Calculated properties

According to GGA-PBE, BaSrCd₄Sb₄ (P2/m) has an average of the 6 shortest interatomic distances from the Sr site of 3.435 angstrom.
According to r²SCAN, naquite (iron monosilicide) (under biaxial strain of +0.8% in the (001) plane) has a ΔE vs. the undeformed cell of 2.002 meV per atom and a mean in-plane stress (negative in compression) of 3.837 GPa.